{"formula": "MgIn2Se2S2", "sg": "P1", "xc": "r²SCAN+D3(BJ)", "remark": "doubtful: it includes the strain energy of another functional's geometry", "heat of formation [eV atom⁻¹]": -0.99}
{"formula": "LuSb2O4Cl", "sg": "P4/mmm", "xc": "MACE-MPA-0 (machine-learned potential)", "heat of formation [eV atom⁻¹]": -2.22}
{"formula": "NaCa2AlS4", "sg": "I-42m", "xc": "r²SCAN", "heat of formation [eV atom⁻¹]": -1.80}
{"formula": "Rb3TeH", "sg": "Pm-3m", "xc": "r²SCAN", "heat of formation [eV atom⁻¹]": -0.85}
{"formula": "Li2TlPBr6", "sg": "R-3", "xc": "LDA", "heat of formation [eV atom⁻¹]": -1.14}
{"formula": "ordered Ba0.5Sr1.5MgSb2", "sg": "Cm", "xc": "r²SCAN+SOC", "heat of formation [eV atom⁻¹]": -1.12}
{"formula": "ordered Y3GeTe0.5Se1.5", "sg": "C2", "xc": "HSE06", "heat of formation [eV atom⁻¹]": -1.72}
{"formula": "Sn4GeSe5", "sg": "R-3m", "xc": "HSE06", "remark": "doubtful: it includes the strain energy of another functional's geometry", "heat of formation [eV atom⁻¹]": -0.33}
{"formula": "YAlSi", "sg": "P4/nmm", "xc": "HSE06", "remark": "doubtful: it includes the strain energy of another functional's geometry", "heat of formation [eV atom⁻¹]": -0.56}
{"formula": "ordered ZrW0.5Mo0.5", "sg": "P4mm", "xc": "LDA", "heat of formation [eV atom⁻¹]": 0.01}
{"formula": "HgSnAsSb", "sg": "R3m", "xc": "PET-OMat-S (machine-learned potential)", "heat of formation [eV atom⁻¹]": 0.04}
{"formula": "ordered Cs0.5RbK0.5S", "sg": "P-4m2", "xc": "PBEsol", "heat of formation [eV atom⁻¹]": -1.04}